Calculated properties

B2 CsBr, -2.4% (110) biaxial strain, out-of-plane dimension fixed / TPSS (remark: doubtful) / directional harmonic mean hole mass ⟨1/m_h*⟩⁻¹ 1.203 mₑ
KLiCd3O4 (Cm), fixed KLiZn3O4 cell / PBEsol / directional harmonic mean hole mass ⟨1/m_h*⟩⁻¹ 0.718 mₑ
SrTlO6Cl (P312) / MS2 (remark: doubtful) / directional harmonic mean hole mass ⟨1/m_h*⟩⁻¹ 7.036 mₑ
Pb2Mg6Se4Te3S (Fmm2) / r²SCAN (remark: doubtful) / directional harmonic mean hole mass ⟨1/m_h*⟩⁻¹ 2.103 mₑ
NdCN2F (Cmcm) / MS1 / directional harmonic mean hole mass ⟨1/m_h*⟩⁻¹ 0.799 mₑ / highest spin moment of any atom 2.579 μ_B
KMg4As3 (R-3m) / PBEsol / directional harmonic mean hole mass ⟨1/m_h*⟩⁻¹ 0.275 mₑ
Na2TlInCl4 (Imma), fixed Na2TlInBr4 cell / HSE06 (remark: doubtful) / directional harmonic mean hole mass ⟨1/m_h*⟩⁻¹ 2.140 mₑ
wurtzite-stannite MgCu2SiSe4, +3% isotropic strain within the (010) plane / r²SCAN (remark: doubtful) / directional harmonic mean hole mass ⟨1/m_h*⟩⁻¹ 0.809 mₑ
ZnInGaSe3Te (P1), +1.2% uniaxial deformation along [100] / r²SCAN / directional harmonic mean hole mass ⟨1/m_h*⟩⁻¹ 0.333 mₑ / E_strain 0.353 meV/atom / σ (uniaxial, tension positive) 0.398 GPa
Hg2CrAl3O8 (R-3m) / PBEsol+U (remark: doubtful) / directional harmonic mean hole mass ⟨1/m_h*⟩⁻¹ 0.623 mₑ
GdMgAsO (P4/nmm) / LDA+U+SOC / directional harmonic mean hole mass ⟨1/m_h*⟩⁻¹ 0.368 mₑ / highest spin moment of any atom 6.818 μ_B / largest magnitude of the atomic orbital moment μ_L 0.015 μ_B
Al2SiO5 (Pnnm), shear strain of +3.6% between the [100] and [001] directions / PBEsol / directional harmonic mean hole mass ⟨1/m_h*⟩⁻¹ 3.110 mₑ / E_strain 3.385 meV/atom / shear component of the stress tensor 2.793 GPa
ordered In0.25Ga0.75P (P-4m2), fixed InAl3P4 cell / LDA / directional harmonic mean hole mass ⟨1/m_h*⟩⁻¹ 0.182 mₑ
ZnSc3AsTe4 (P1) / AK13 (remark: doubtful) / directional harmonic mean hole mass ⟨1/m_h*⟩⁻¹ 3.756 mₑ
Ca4ZnTe4S (Immm) / r²SCAN / directional harmonic mean hole mass ⟨1/m_h*⟩⁻¹ 0.408 mₑ
MgIn2SnO6 (P-3m1) / MS2 / directional harmonic mean hole mass ⟨1/m_h*⟩⁻¹ 0.703 mₑ